1. product complex of the gas-phase ligand exchange Ir(acac)(CO)2 + AlI3 → IrI(CO)2 + Al(acac)I2, singlet; acac: acetylacetonate: r²SCAN-D4//ωB97X-D3(BJ) (remark: not checked against measurements) enthalpy at 298 K with respect to the infinitely separated reactants -180.0 kJ mol⁻¹